When hexagonal Co (space group P6₃/mmc, no. 194) (under equibiaxial tensile strain in the (101̄0) plane, relaxed along the normal) is calculated with RPBE, the mean in-plane true stress σ∥ (biaxial ε = 0.8%) is 2.67 GPa, the mean in-plane true stress σ∥ (biaxial ε = 2%) is 6.22 GPa, the mean in-plane true stress σ∥ (biaxial ε = 4%) is 11.3 GPa and the mean in-plane true stress σ∥ (biaxial ε = 6%) is 15.2 GPa.

When cubic Al₃Sc (space group Pm3̄m, no. 221) (L1_2 structure, equibiaxial tension in the (110) plane with equal in-plane strains, free along the normal) is calculated with DFT-PBEsol (remark: past the first instability in r2SCAN), the mean in-plane true stress σ∥ (biaxial ε = 26%) is 15.3 GPa.

We ran RPBE on cubic PtAl₂ (space group Fm3̄m, no. 225) (fluorite structure, equibiaxial tensile strain in the (111) plane, relaxed along the plane normal) (remark: past the first instability in r2SCAN) and found that its mean in-plane true stress σ∥ (biaxial ε = 20%) is 19.8 GPa and its mean in-plane true stress σ∥ (biaxial ε = 22%) is 14.4 GPa.

We ran RPBE on CdTe (space group F-43m) (in biaxial tension in (110), equal strains in the plane, free along its normal) and found that its mean in-plane true stress σ∥ (biaxial ε = 0.8%) is 0.44 GPa, its mean in-plane true stress σ∥ (biaxial ε = 2%) is 1.06 GPa, its mean in-plane true stress σ∥ (biaxial ε = 4%) is 2.03 GPa, its mean in-plane true stress σ∥ (biaxial ε = 6%) is 2.87 GPa, its mean in-plane true stress σ∥ (biaxial ε = 8%) is 3.55 GPa and its mean in-plane true stress σ∥ (biaxial ε = 10%) is 4.05 GPa.

When cubic GaSb (space group F4̄3m, no. 216) (under equibiaxial tensile strain in the (100) plane, relaxed along the normal) is calculated with DFT-PBEsol, the mean in-plane true stress σ∥ (biaxial ε = 12%) is 5.72 GPa, the mean in-plane true stress σ∥ (biaxial ε = 14%) is 5.67 GPa and the mean in-plane true stress σ∥ (biaxial ε = 16%) is 5.13 GPa.

We ran DFT-r2SCAN on InAs (space group F-43m) (in biaxial tension in (110), equal strains in the plane, free along its normal) and found that its mean in-plane true stress σ∥ (biaxial ε = 12%) is 9.07 GPa, its mean in-plane true stress σ∥ (biaxial ε = 14%) is 9.60 GPa, its mean in-plane true stress σ∥ (biaxial ε = 16%) is 9.83 GPa, its mean in-plane true stress σ∥ (biaxial ε = 18%) is 9.88 GPa, its mean in-plane true stress σ∥ (biaxial ε = 20%) is 9.77 GPa and its mean in-plane true stress σ∥ (biaxial ε = 22%) is 9.51 GPa.

When CoAl (space group Pm-3m) (in biaxial tension in (111), equal strains in the plane, free along its normal) is calculated with RPBE, the mean in-plane true stress σ∥ (biaxial ε = 24%) is 29.6 GPa.